Calculated properties

With PBEsol+D3, we obtain for C20H10N2 (P-1) (remark: doubtful) a hole mass (harmonic mean over directions) of 2.636 m_e.
Calculations on Zr₃SrBaO₈ (#8) with BLYP (remark: doubtful) yield a hole mass (harmonic mean over directions) of 3.307 m_e.
With r2SCAN+D3(BJ), we obtain for C₃H₆N₈ (#2) (at 3 GPa) a hole mass (harmonic mean over directions) of 3.125 m_e.
Calculations on In₃NaAs₂S₂ (#115) with DFT (PBEsol) yield a hole mass (harmonic mean over directions) of 0.138 m_e, a shear modulus (Hill average) of 15.46 GPa, a Young's modulus (Hill average) of 41.52 GPa, an elastic constant C11 of 82.49 GPa and an elastic constant C12 of 19.09 GPa.
With DFT (PBEsol), we obtain for Y₂Mg₃O₆ (#160) (remark: doubtful) a hole mass (harmonic mean over directions) of 2.146 m_e.
Calculations on Bi₂OSe₂ (#129) (at 2 GPa) with vdW-DF-cx (remark: doubtful) yield a hole mass (harmonic mean over directions) of 0.241 m_e.
Calculations on C₃H₈ClNO₄ (#14) (at 1 GPa) with rVV10 (remark: doubtful) yield a hole mass (harmonic mean over directions) of 4.821 m_e.
With HSE06+D3(BJ), we obtain for C₆H₃F₃ (#15) (at 6 GPa) (remark: doubtful) a hole mass (harmonic mean over directions) of 3.098 m_e.